Simulation summary

compound & symmetry & system & method & result \\
\hline
Pb$_2$ZrTiO$_6$(100) [I4mm] [perovskite (110)] on top of LaLuO$_3$(100) [Pnma] & - & - & r2SCAN+rVV10 & work of separation 2.53 J/m²; interface dipole -0.41 eV \\
rhombohedral Ba$_3$MgRhO$_6$ & R$\bar{3}$c & - & r2SCAN shifted to the HSE06 gap & refractive index at 589 nm 1.59 \\
tetragonal VTe$_4$ & P4/mcc & - & r²SCAN & Curie Weiss temperature -229 K \\
orthorhombic Fe$_3$Cu & Cmmm & - & r2SCAN + spin-orbit coupling & magnetic anisotropy constant 1.54 MJ/m³; magnetic anisotropy energy 0.15 meV per magnetic atom; magnetic anisotropy field 1.9 T; magnetic hardness parameter 0.69; bound on the energy product 801 kJ/m³ \\
La2PtGa3 & Pmm2 & - & r²SCAN & field gradient Vzz (Pt) 44.3 ×10²¹ V/m²; field gradient's asymmetry (Pt) 0.44 \\
orthorhombic Ti$_3$NiIr$_2$In$_2$Ga & Amm2 & 193Ir Mössbauer spectroscopy & r²SCAN & quadrupole splitting (Ir) 3.50 mm/s; field gradient Vzz (Ir) 22.2 ×10²¹ V/m²; field gradient's asymmetry (Ir) 0.38 \\
orthorhombic La$_2$YMg$_3$Ir$_2$Pt & Amm2 & - & r²SCAN & field gradient's asymmetry (La) 0.12 \\
trigonal NaTeF$_6$ & P312 & - & r²SCAN & formation energy -2.33 eV per atom \\